DFT results

transition-state theory on ωB97M-V//r2SCAN+rVV10 gives the reaction Ru(acac)2(CO)2 → Ru(acac)2(CO)* + CO (Ru(acac)2(CO)2 = bis(acetylacetonato)dicarbonylruthenium) at a full inhibitor layer of bis(dimethylamino)dimethylsilane (bound by SiMe2(NMe2)2 + H* → SiC4H12N* + C2H7N; 2.1 per nm²) on non-crystalline SiO2 with 4.1 surface OH groups per square nanometer (cell footprint 1.45 nm², gas pressure set to 10 Pa) (remark: not checked against measurements; one patch of a glass that a learned potential made; the slab has a lower form; with estimated vibrations) a log10 of the rate constant of the reaction from the adsorbed state in s⁻¹ (250 °C) of -7.2.